First-principles data

SiMe4 adsorbed on Si(100)-(2×1), with one Cl on each dimer atom (coverage 0.85 per nm², intact) was studied in rev-vdW-DF2//r2SCAN+rVV10 (remark: not checked against measurements), where its electronic adsorption energy ΔE_ads, exothermic negative equals -0.27 eV.
A surface Hf atom (bonded to 6 O, and to S of the adsorbate; 1.1 Å below the adsorbate-free surface's top heavy atom) beside intact adsorbed EtSH on bare monoclinic HfO2(-111) (coverage 0.76 per nm²) was studied in PBEsol ΔSCF on r2SCAN+rVV10 geometries (remark: its lab check passed, but had no case like this; its calibration, in a metal, may not carry over; at best metastable, as a reacted form is lower; less sure for a transition metal in a compound), where its Hf 4f7/2 core-level binding energy (CLBE, from the surface's pre-adsorption vacuum level, aligned to one measured peak) equals 21.38 eV.
A Zn atom (bonded to 4 O; 3.00 Å from the defect) at interstitial H (charge -1; as H on metal; nearest metals Zn at 1.7 Å, In at 2.0 Å, In at 2.6 Å, Zn at 3.0 Å and Ga at 3.1 Å) in amorphous InGaZnO_x (In/Ga/Zn molar ratio 5/1/6) was studied in DFT-r2SCAN (remark: not checked against measurements; a learned potential made the glass; usually not the lowest form at this charge; without the cell's charged background, about 0.2 eV higher per unit of positive charge; with the core hole its sign may differ), where its Zn 1s BE shift (initial state only) vs. mean Zn BE of the defect-free film equals 0.51 eV and its Zn 1s binding energy shift in the initial-state approximation, relative to the same atom without the defect equals 0.21 eV.
Within transition-state theory on rev-vdW-DF2//r2SCAN+rVV10, tricarbonyl(trimethylenemethane)ruthenium adsorbed on a full inhibitor layer of butylphosphonic acid (bound by BuPO3H2 + OH* → PC4H10O3* + H2O; 3.4 per nm²), less one molecule per cell, on amorphous SiO2 surface with an OH density of 4.1 nm⁻² (1.45 nm² cell) (remark: not checked against measurements; one patch of a glass that a learned potential made; the slab has a lower form; with estimated vibrations) is found to have an Ea(molecular desorption, 250 °C) in the Arrhenius rate law of 0.49 eV, a log10 of the rate coefficient for molecular desorption in s⁻¹ at 150 °C of 11.7 and a log10 of the rate coefficient for molecular desorption in s⁻¹ at 250 °C of 12.9.